crystal  space group  theory  result  lab value
SrZnPBr  R-3m  r²SCAN+rVV10  electron density of states mass 0.54 m_e; effective density of conduction states at 300 K 9.9e+18 per cm³; distance to the next conduction band 1.17 eV; hole mass 0.90 m_e; hole density of states mass 2.2 m_e; effective density of valence states at 300 K 8.4e+19 per cm³  -
AcPtBr  P-3m1  r²SCAN+rVV10  electron density of states mass 2.6 m_e; effective density of conduction states at 300 K 1.1e+20 per cm³; distance to the next conduction band 0.20 eV; hole mass 1.5 m_e; hole density of states mass 8.0 m_e; effective density of valence states at 300 K 5.7e+20 per cm³  -
Tl3GdI6  #5  r²SCAN+rVV10  electron density of states mass 27 m_e; effective density of conduction states at 300 K 3.5e+21 per cm³; distance to the next conduction band of its spin 0.03 eV; distance to the conduction bottom of the other spin 0.78 eV; hole mass 0.68 m_e; hole density of states mass 0.47 m_e  -
NaSr2InCl8  #10  r²SCAN+rVV10  electron density of states mass 0.98 m_e; effective density of conduction states at 300 K 2.4e+19 per cm³; distance to the next conduction band 2.31 eV; hole mass 9.1 m_e; hole density of states mass 8.5 m_e; effective density of valence states at 300 K 6.3e+20 per cm³  -
cupric oxide  #87  r2SCAN meta-GGA  electron density of states mass 1.9 m_e; effective density of conduction states at 300 K 6.6e+19 per cm³; distance to the next conduction band of its spin 0.68 eV; hole mass 1.8 m_e; hole density of states mass 3.8 m_e; effective density of valence states at 300 K 1.9e+20 per cm³  CuO (monoclinic, C2/c): hole mass 0.5 m_e (polycrystal, 4.2 K, polaron mass, photoexcited holes, 35 GHz, cyclotron resonance)
Pr2H2Br3Cl  #156  r²SCAN+rVV10  electron density of states mass 5.3 m_e; effective density of conduction states at 300 K 3.1e+20 per cm³; distance to the next conduction band 0.00 eV; hole mass 1.7 m_e; hole density of states mass 1.7 m_e; effective density of valence states at 300 K 5.4e+19 per cm³  -
SrTi(AsO4)2  #147  r2SCAN meta-GGA  electron density of states mass 6.6 m_e; effective density of conduction states at 300 K 4.3e+20 per cm³; distance to the next conduction band 0.24 eV; hole mass 2.8 m_e; hole density of states mass 4.1 m_e; effective density of valence states at 300 K 2.1e+20 per cm³  -
Ba2CoUO6  Fm-3m  r²SCAN+U  electron density of states mass 38 m_e; effective density of conduction states at 300 K 5.9e+21 per cm³; distance to the next conduction band of its spin 0.05 eV; hole mass 1.6 m_e; hole density of states mass 2.2 m_e; effective density of valence states at 300 K 8.2e+19 per cm³  -
SnGe2As4  #111  r²SCAN+rVV10  electron density of states mass 0.23 m_e; effective density of conduction states at 300 K 2.7e+18 per cm³; distance to the next conduction band 0.33 eV; hole mass 0.35 m_e; hole density of states mass 1.3 m_e; effective density of valence states at 300 K 3.5e+19 per cm³  -
Gd3MoO7  #62  r²SCAN+U  electron density of states mass 2.4 m_e; effective density of conduction states at 300 K 9.2e+19 per cm³; distance to the next conduction band of its spin 0.00 eV; distance to the conduction bottom of the other spin 0.41 eV; hole mass 3.2 m_e; hole density of states mass 7.0 m_e  -
Tl2CdBr2F2  #139  r²SCAN+rVV10  electron density of states mass 0.49 m_e; effective density of conduction states at 300 K 8.5e+18 per cm³; distance to the next conduction band 3.24 eV; hole mass 0.82 m_e; hole density of states mass 3.0 m_e; effective density of valence states at 300 K 1.3e+20 per cm³  -
Tl3Zn2MnF9  #164  r²SCAN+U  electron density of states mass 1.1 m_e; effective density of conduction states at 300 K 3e+19 per cm³; distance to the next conduction band of its spin 0.57 eV; hole mass 2.6 m_e; hole density of states mass 4.2 m_e; effective density of valence states at 300 K 2.1e+20 per cm³  -
Mg3UN4  #139  r2SCAN meta-GGA  electron density of states mass 47 m_e; effective density of conduction states at 300 K 8e+21 per cm³; distance to the next conduction band 0.09 eV; hole mass 1.5 m_e; hole density of states mass 3.2 m_e; effective density of valence states at 300 K 1.4e+20 per cm³  -
Rb2CdBr4  #11  r²SCAN+rVV10  electron density of states mass 0.43 m_e; effective density of conduction states at 300 K 7.1e+18 per cm³; distance to the next conduction band 1.00 eV; hole mass 1.2 m_e; hole density of states mass 3.6 m_e; effective density of valence states at 300 K 1.7e+20 per cm³  -
Ba6PtTi5O18  P3m1  r2SCAN meta-GGA  electron density of states mass 7.4 m_e; effective density of conduction states at 300 K 5.1e+20 per cm³; distance to the next conduction band 0.03 eV; hole mass 5.1 m_e; hole density of states mass 10 m_e; effective density of valence states at 300 K 8.2e+20 per cm³  -
Ba2MnSe2F2  #115  r2SCAN meta-GGA  electron density of states mass 0.92 m_e; effective density of conduction states at 300 K 2.2e+19 per cm³; distance to the next conduction band of its spin 0.31 eV; hole mass 3.5 m_e; hole density of states mass 5.4 m_e; effective density of valence states at 300 K 3.2e+20 per cm³  -
Cs2NaTlBi2  #72  r²SCAN+rVV10  electron density of states mass 1.1 m_e; effective density of conduction states at 300 K 2.8e+19 per cm³; distance to the next conduction band 0.11 eV; hole mass 0.55 m_e; hole density of states mass 0.76 m_e; effective density of valence states at 300 K 1.7e+19 per cm³  -
RbLiMo3O10  Pnma  r2SCAN meta-GGA  electron density of states mass 9.9 m_e; effective density of conduction states at 300 K 7.9e+20 per cm³; distance to the next conduction band 0.00 eV; hole mass 6.3 m_e; hole density of states mass 5.3 m_e; effective density of valence states at 300 K 3e+20 per cm³  -
K2SrPuF8  #119  r2SCAN meta-GGA  electron density of states mass 28 m_e; effective density of conduction states at 300 K 3.6e+21 per cm³; distance to the next conduction band of its spin 0.00 eV; distance to the conduction bottom of the other spin 1.10 eV; hole mass 35 m_e; hole density of states mass 15 m_e  -
Cs2BaPu3O12  #2  r2SCAN meta-GGA  electron density of states mass 5.5 m_e; effective density of conduction states at 300 K 3.2e+20 per cm³; distance to the next conduction band of its spin 0.04 eV; distance to the conduction bottom of the other spin 0.05 eV; hole mass 17 m_e; hole density of states mass 7.7 m_e  -
Cs2ZnNiF6  R-3m  r²SCAN+U  electron density of states mass 9.7 m_e; effective density of conduction states at 300 K 7.6e+20 per cm³; distance to the next conduction band of its spin 0.04 eV; hole mass 6.2 m_e; hole density of states mass 6.2 m_e; effective density of valence states at 300 K 3.9e+20 per cm³  -
Ta2CoRhSn2  Pm  r2SCAN meta-GGA  electron density of states mass 1.4 m_e; effective density of conduction states at 300 K 4.3e+19 per cm³; distance to the next conduction band 0.19 eV; hole mass 1.5 m_e; hole density of states mass 2.1 m_e; effective density of valence states at 300 K 7.5e+19 per cm³  -
C9H14F6N3P  #2  r²SCAN+rVV10  electron density of states mass 2.5 m_e; effective density of conduction states at 300 K 1e+20 per cm³; distance to the next conduction band 0.15 eV; hole mass 27 m_e; hole density of states mass 12 m_e; effective density of valence states at 300 K 1e+21 per cm³  -
Rb2KHfOF5  I4mm  r2SCAN meta-GGA  electron density of states mass 0.53 m_e; effective density of conduction states at 300 K 9.6e+18 per cm³; distance to the next conduction band 1.09 eV; hole mass 9.2 m_e; hole density of states mass 14 m_e; effective density of valence states at 300 K 1.3e+21 per cm³  -